First-principles data

NpO2 [Fm-3m], (110) surface, 7.5 Å film by DFT-r2SCAN => net magnetic moment 1.00 μB per atom